Calculated properties

DFT (r2SCAN) predicts that the (10-10) surface plane of β-Mn<sub>3</sub>Al<sub>9</sub>Si has a work function φ of 4.48 eV.

DFT (r2SCAN) predicts that Mg5MnRh6 (Cmmm) has a √⟨v_F²⟩ of 4.56 10⁵ m/s, an ω<sub>p</sub>,a of 4.26 eV, an ω<sub>p</sub>,b of 4.14 eV and a plasma frequency ω<sub>p</sub> along c of 4.15 eV.